First-principles data

When the etch step H(g) → H (on the site's neighbour Si), with the surface's Ge-Si parted (the first reaction of H• near the Ge-Si back bond of (*Si)2(*SiCl)GeCl) on chlorine-passivated Si$_{0.5}$Ge$_{0.5}$(100)-2×1 surface with a single Cl bonded to every dimer atom (near the site: one Si that starts bonded to Si at 2.34, Ge at 2.39, Ge at 2.40 and Ge at 2.40 Å, 1.22 nm² cell) is calculated with r2SCAN+rVV10 (remark: one random arrangement of the alloy), the vibrational zero-point correction to ΔE$_{ads}$ of the unreacted molecule is 0.03 eV and the change in zero-point energy from the separated reactants to the product is 0.19 eV.
We ran G0W0@ωB97X-D3(BJ)//ωB97X-D3(BJ) on gaseous FeBr(CO)2 (name: bromodicarbonyliron) (remark: not checked against measurements; a ground state's spin is unsure) and found that its binding energy of occupied level 7 counted down from the HOMO, degenerate levels counted once is 10.5 eV, its binding energy of occupied level 8 counted down from the HOMO, degenerate levels counted once is 10.7 eV, its binding energy of occupied level 9 counted down from the HOMO, degenerate levels counted once is 10.9 eV, its binding energy of occupied level 10 counted down from the HOMO, degenerate levels counted once is 11.1 eV, its binding energy of occupied level 11 counted down from the HOMO, degenerate levels counted once is 11.6 eV and its binding energy of occupied level 12 counted down from the HOMO, degenerate levels counted once is 11.7 eV.
We ran HSE06 ΔSCF on a Zr atom (bonded to 5 O at 2.05 to 2.14 Å; 2.5 Å from the defect's centre; 0.9 Å into the amorphous ZrO2 from the interface) at an O vacancy (charge -1; spin moment 1 μB; 1.9 Å into the amorphous ZrO2 from the interface) in a stack of a-ZrO$_{2}$/a-Al$_{2}$O$_{3}$ stack (remark: atoms' shifts narrowly missed their lab check; one small model of the interface; the mean of any spin-split line) and found that its ΔE$_{B}$(Zr 3d) referenced to the average line position inside the a-ZrO$_{2}$ layer without the defect is -2.11 eV.
When an extra H atom in amorphous Ti42C17N41 (in one cell, at the most stable site, with nearby atoms N 1.02, C 2.06, N 2.11 Å away, without zero-point energy) is calculated with PBEsol on rescaled r2SCAN geometries (remark: not checked against measurements; a learned potential made the glass), the solution energy per atom at the most stable site relative to H$_{2}$ gas is -0.71 eV.
We ran rev-vdW-DF2 on SiH3SiHSiH3 adsorbed on Si-terminated C54-TiSi2(111) precovered with 3.7 N(CH3)2 per nm² (1.36 nm² cell) (remark: the surface itself rearranges; the layer rearranges into a higher form than its reference, and a lower one may exist) and found that its minimum Si(ads)-Si(surf) bond distance is 2.73 angstrom, its smallest bond length between Si of the adsorbate and Ti of the surface is 2.74 angstrom, its d$_{max}$(Si-H) within the adsorbate is 1.51 angstrom and its maximum Si–Si bond distance in the adsorbate is 2.40 angstrom.
When the Si_Ti substitution in the TiN(001)/amorphous HfO$_{2}$/TiN(001) sandwich (interface 1, electrode-side interfacial plane, coordination 5 N + 1 O, 8.6×10^13 cm^-2) is calculated with HSE (remark: one site in one model), the Bader partial charge of Si is 3.08 e.
We ran harmonic transition-state theory on optB88-vdW//rev-vdW-DF2 on Al(N(CH$_{3}$)$_{2}$)Cp* → Al(N(CH$_{3}$)$_{2}$)* + Cp* on Al/Co-terminated CoAl(110) (* = adsorbed) (remark: the same calculation in rev-vdW-DF2 missed its lab check on barriers; an adsorbate's ring lies on the surface, and has nearly left its metal) and found that its 200 °C forward rate constant, log10(k/s⁻¹) is 9.8, its 300 °C forward rate constant, log10(k/s⁻¹) is 10.5 and its 400 °C forward rate constant, log10(k/s⁻¹) is 11.0.
We ran ωB97M-V/SMD//B3LYP-D4 on Si–O bond cleavage in the silicon oxynitride cluster model Si(NH$_{2}$)$_{2}$(OH)-OSiH$_{3}$ by H$_{2}$F$_{3}$⁻ in aqueous solution (1 M etchant, 3 more waters treated explicitly, associative channel) (remark: this method missed its lab check; the change with temperature is unreliable; probably overstates the barrier, as another protonated group would leave first) and found that its activation free energy at 80 °C (largest rise from the reactants or any earlier minimum) is 97.3 kJ/mol and its decadic logarithm of the Eyring–Polanyi rate per bond in s⁻¹ at 80 °C with etchant at 1 mol dm⁻³ is -1.5.